BaSrCu2P2 [P-3m1] / DFT (PBEsol) / K0 71 GPa
C4GeMoW2 [P3m1, No. 156], +1% biaxial strain in the (11-20) plane / DFT (PBEsol) / average volume per atom 12.5 Å³ per atom
Ag2S4W [I-42m, No. 121] / r²SCAN+rVV10 / formation energy from the elements -0.41 eV/atom
BAl2P2As [I-4m2] / B1WC / calculated band gap Eg 1.58 eV
Mo2PtRh [P4/mmm, No. 123] / DFT (PBEsol) / elastic constant C13 200.7 GPa / elastic constant C33 508.7 GPa / elastic constant C44 206.0 GPa / ν_VRH 0.264 / speed of sound (longitudinal, polycrystalline) 6.157 km/s / transverse sound velocity vt of the polycrystalline aggregate 3.485 km/s
Cd2Hg2S2SeTe [Pm, No. 6], +2% uniaxial strain along [010] / SevenNet-l3i5 (machine-learned potential) / lowest Γ-point phonon frequency excluding acoustic modes (imaginary reported as negative) 18.63 1/cm
Se6SnTi2 [R-3, No. 148] / rVV10 / average volume per atom 24.2 Å³ per atom
Hg7S6Se [R3m, No. 160], on the lattice of Cd7S6Se / PBEsol+D3(BJ) / calculated band gap Eg 0.00 eV
CaS3Sn2 [I4/mmm, No. 139] / DFT (r2SCAN) / formation energy from the elements -1.07 eV/atom
AlC2SbZr4 [P-6m2, No. 187] / DFT (PBEsol) (remark: without LO-TO splitting) / ω_max(Γ) 571 1/cm
GeMgO6Sc2 [P-3m1, No. 164], +1.6% biaxial strain in the (0001) plane / M05-2X / calculated band gap Eg 3.53 eV
MoNb3Ru4 [P4/mmm, No. 123] / r²SCAN+SOC / electronic density of states near the Fermi level (within about 0.2 eV) 1.253 states/eV per atom
As2In4NP [P-4m2, No. 115] / WC (remark: doubtful: it includes the strain energy of another functional's geometry) / formation energy from the elements -0.03 eV/atom
IrNiSn4 [P4/mmm, No. 123] / DFT (PBEsol) / average volume per atom 20.5 Å³ per atom
AsGa2In3N4 [R3m, No. 160], +1.5% uniaxial strain along [0001] / DFT (r2SCAN) (remark: without LO-TO splitting) / ω_max(Γ) 647 1/cm
Ga2Pt2Rh [P-3m1, No. 164] / DFT (PBEsol) / lowest Γ-point phonon frequency excluding acoustic modes (imaginary reported as negative) 97.04 1/cm
Co2P2Zr [P-3m1, No. 164], +1% uniaxial strain along [11-20] / MACE-MPA-0 (machine-learned potential) / E(ε) − E(0) 0.672 meV/atom / uniaxial stress σ (positive in tension) 1.537 GPa
ordered CsCl0.25Br0.75 [Pm-3m, No. 221] / DFT-LDA / calculated band gap Eg 4.04 eV
MoNb2Ti [Cmm2, No. 35] / optB88-vdW / electronic density of states near the Fermi level (within about 0.2 eV) 1.320 states/eV per atom / average Fermi velocity 3.397 10⁵ m/s
LaRuSn3 [I4mm, No. 107] / PET-OMAD-S (machine-learned potential) / elastic constant C44 8.38 GPa / ν_VRH 0.409 / speed of sound (longitudinal, polycrystalline) 3.545 km/s / transverse sound velocity vt of the polycrystalline aggregate 1.391 km/s / Debye temperature from elastic constants 161.6 K
MgZnS2 [Pmn21] / hybrid DFT (HSE06) / calculated band gap Eg 3.77 eV
Zr2Al [I4/mmm], on the lattice of Ti2Al / hybrid DFT (HSE06) / calculated band gap Eg 0.00 eV; vs measured: unstrained Zr2Al (phase not stated): band gap = 0 eV (metallic, no gap)
Al3Pt4Sn5 [P-43m, No. 215] / DFT (PBEsol) (remark: doubtful) / electronic density of states near the Fermi level (within about 0.4 eV) 0.256 states/eV per atom / mixing enthalpy with respect to Fm-3m PtSn2 and Fm-3m PtAl2 -1.582 meV/atom
GeHfY [P4/nmm, No. 129] / DFT (PBEsol) / lowest Γ-point phonon frequency excluding acoustic modes (imaginary reported as negative) 102.6 1/cm